Computed values

When Cd8La2LiZn (No. 25) is calculated with PET-OMAD-S (machine-learned potential), the modulus of rigidity (Hill average) is 20.00 GPa, the VRH-averaged elastic modulus E is 53.35 GPa, the highest phonon frequency at q = 0 for the cell used in the calculation is 410.5 cm⁻¹, the Poisson's ratio (Hill) is 0.334, the polycrystalline longitudinal sound velocity is 3.223 km/s and the S-wave velocity of the polycrystalline material is 1.610 km/s.
When Ag6Cu (No. 166) is calculated with PET-MAD-S 1.6 (machine-learned potential), the B_0 is 93 GPa.
We ran DFT (PBEsol) on a neutral missing tellurium atom (site 2 of 3) in Cd2Hg2STe3 (No. 25) (32-site supercell) and found that its average outward displacement of the defect's nearest neighbors is -0.146 Å and its maximum displacement of a host atom from its unrelaxed position is 0.906 Å.
We ran r2SCAN meta-GGA on BaWO4 (P21/m) and found that its lattice constant a is 4.266 Å, its cell length b is 5.743 Å and its c is 7.553 Å.